First-principles data

At the DFT-r2SCAN level, Ti at an Al site of the [-111] Σ7 (321) symmetric tilt grain boundary in RuAl with the CsCl structure (solute swapped for an Al atom 2.8 Å from the plane of the boundary, one per 1.00 nm² of boundary area) (remark: not checked against measurements) shows a bulk-to-segregation-site energy difference for the solute, substitutional in bulk RuAl as reference (negative = exothermic segregation) of 0.07 eV.